Calculated properties

Calculations on the (03-1) surface of Pt2Au13 in P-1 with r2SCAN yield a surface energy of 0.97 J/m².

Calculations on a Ba2GaN(130) slab in Cmcm with r2SCAN (remark: perhaps lowered by a distortion) yield a surface energy of 0.21 J/m².

Calculations on the (701) surface of PrPt2Zn4 in P42/mnm with r2SCAN yield a surface energy of 1.29 J/m².

With r2SCAN, we obtain for a ScOsB2(100) slab in Pnma a surface energy of 2.71 J/m².

With r2SCAN, we obtain for a Sc2O(001) slab in I41/amd a surface energy of 1.20 J/m².

With r2SCAN, we obtain for a Zn2Sn2AsP3(20-1) slab in C2 (remark: may be polar) a surface energy of 0.94 J/m².

Calculations on a Fe2CuGe2(010) slab in Pmma with r2SCAN yield a surface energy of 1.45 J/m².

With r2SCAN, we obtain for a MgAg6Zn6(02-21) slab in R-3 a surface energy of 0.95 J/m².

Calculations on a HfS3(001) slab in P21/m with r2SCAN+rVV10 yield a surface energy of 0.17 J/m².

With r2SCAN, we obtain for a LaGaTeO6(11-24) slab in P-31c a surface energy of 1.21 J/m².

Calculations on the (011) surface of YCoNi in Imma with r2SCAN yield a surface energy of 1.47 J/m².

Calculations on a Mg2AgAl(112) slab in Cmcm with r2SCAN yield a surface energy of 0.90 J/m².